Crystal; Space group; System; Method; Remark; Result; measured
monoclinic Hf₂RuSi₂; C2/m; (010) surface plane, 8.0-Å-thick slab; HSE06 hybrid DFT; -; computed VBM–CBM gap 0.00 eV; -
fergusonite lanthanum niobate; C2/c; Ru on the Nb site, with 12.5% ruthenium; GGA-PBEsol; -; "net μ_spin per cell 1 Bohr magnetons; maximum local spin moment 0.503 Bohr magnetons"; -
tetragonal CaPd₂PAs; I4mm; (100) surface plane, 4.2-Å-thick slab; r2SCAN meta-GGA; -; "average distance from each atom to its closest neighbor 2.458 Å; geometric slab thickness excluding atomic radii 2.791 Å; closest atom–atom distance 2.331 Å"; -
monoclinic lanthanum(III) selenide; P2₁/m; As on the Se site (4-fold site), sublattice concentration 1/24; MACE-MPA-0 (machine-learned potential); -; ΔE_sub 2.18 eV; -
monoclinic KLiZnTe₂; C2/m; (100) surface plane, 18.0-Å-thick slab; DFT-LDA; -; IP 4.16 eV; -
rhombohedral GaAl₃As₄; R3m; neutral vacant Al site (site 2 of 6), 48-atom supercell, referenced to the pure elements; r2SCAN meta-GGA; -; ΔE_f 4.59 eV; -
monoclinic Ga₂AlP₃; Pm; Sn on the Al site (site 1 of 2), sublattice concentration 1/4; r2SCAN meta-GGA; -; "cell length a 6.732 Å; cell parameter along the b axis 3.898 Å; lattice constant c 9.494 Å; avg. dopant–NN distance (4 neighbors) 2.529 Å; volume change per atom 1.952 %"; -
orthorhombic Ba₄Ag₄ZnCoO₄Se₄; Cmmm; -; SevenNet-l3i5 (machine-learned potential); doubtful: the cell and its end members may not have kept one structure; excess enthalpy over a mechanical mixture of I4/mmm Ba₂Ag₂CoO₂Se₂ and I4/mmm Ba₂Ag₂ZnO₂Se₂ 2.158 meV/atom; -
MgTiAu4; P4/mmm; (110) surface, 4.8 Å film; HSE12s; doubtful: it includes the strain energy of another functional's geometry; surface energy 1.07 J m⁻²; -
MgYPdAg; F-43m; -; HSE06 hybrid DFT; -; computed VBM–CBM gap 0.00 eV; -
hexagonal LiCaSn; P6̄m2; -; MACE-MPA-0 (machine-learned potential); -; E_f -0.56 eV atom⁻¹; -
tetragonal HfZr₂Pt₄Sb₄; I4̄2m; neutral vacant Zr site, 33-atom supercell, referenced to the pure elements; r2SCAN meta-GGA; -; ΔE_f 4.47 eV; -
monoclinic Y₄N₂S₂Se; C2/m; neutral vacant N site, 27-atom supercell, referenced to the pure elements; DFT-LDA; doubtful: it includes the strain energy of another functional's geometry; ΔE_f 3.79 eV; -
tetragonal Rh₈Co; I4/mmm; (001) surface plane, 3.7-Å-thick slab; GGA-PBEsol; not the ground state; "average distance from each atom to its closest neighbor 2.506 Å; geometric slab thickness excluding atomic radii 1.742 Å; closest atom–atom distance 2.468 Å"; -
tetragonal Ca₂IrInN; P4/mmm; Rh on the Ir site, sublattice concentration 1/6; GGA-PBEsol; -; ΔE_sub 0.03 eV; -
tetragonal silicon diselenide; P4̄m2; -; LDA+SOC; -; computed VBM–CBM gap 0.75 eV; SiSe2 (phase not stated): band gap 2.4 eV